Within r2SCAN molecular dynamics, the recoil ejection of Cl from the surface of initially bare Si(100), with buckled dimers (p(2×2)), then modified (added HCl: 5.1 per nm²) (kick along the outward normal to the Cl atom, which has 1 Cl-Si bond to the surface and is outermost, 1.18 nm² cell at 0 K, one trajectory after a recoil of 5.14 eV) is found to have a kinetic energy of the Cl along the normal (at 10.11 fs) of 4.15 eV, a kinetic energy of the Cl along the normal (at 22.4 fs) of 2.76 eV, a kinetic energy of the Cl along the normal (at 35.6 fs) of 1.77 eV, a kinetic energy of the Cl along the normal (at 55.4 fs) of 0.98 eV and a kinetic energy of the Cl along the normal (at 79.6 fs) of 0.61 eV.
The recoil ejection of Cl from the surface of chlorinated monoclinic HfO2(-111), with 2.3 terminal Cl and 6.9 bridging Cl per nm² (single trajectory, topmost Cl bonded to 1 surface Hf atom and given 5.187 eV of kinetic energy along the outward normal, 1.31 nm² supercell, T = 0 K) was studied in r2SCAN molecular dynamics (remark: the fragment may still share charge with the slab where its flight was stopped), where its kinetic energy of the Cl along the normal (at 9.99 fs) equals 4.43 eV, its kinetic energy of the Cl along the normal (at 21.66 fs) equals 3.32 eV, its kinetic energy of the Cl along the normal (at 35.19 fs) equals 2.43 eV, its kinetic energy of the Cl along the normal (at 48.19 fs) equals 1.87 eV and its kinetic energy of the Cl along the normal (at 65.8 fs) equals 1.43 eV.
Within r2SCAN molecular dynamics, the recoil ejection of Cl from the surface of initially bare TiN(100), then modified (N replaced by 3 Cl: 2.8 per nm²) (kick along the outward normal to the Cl atom, which has 2 Cl-Ti bonds to the surface and is outermost, 0.71 nm² cell at 0 K, one trajectory after a recoil of 6.832 eV) (remark: the fragment may still share charge with the slab where its flight was stopped) is found to have a kinetic energy of the Cl along the normal (at 8.76 fs) of 6.39 eV, a kinetic energy of the Cl along the normal (at 18.16 fs) of 5.58 eV, a kinetic energy of the Cl along the normal (at 26.5 fs) of 4.84 eV, a kinetic energy of the Cl along the normal (at 37.27 fs) of 3.97 eV, a kinetic energy of the Cl along the normal (at 48.99 fs) of 3.15 eV and a kinetic energy of the Cl along the normal (at 61.76 fs) of 2.47 eV.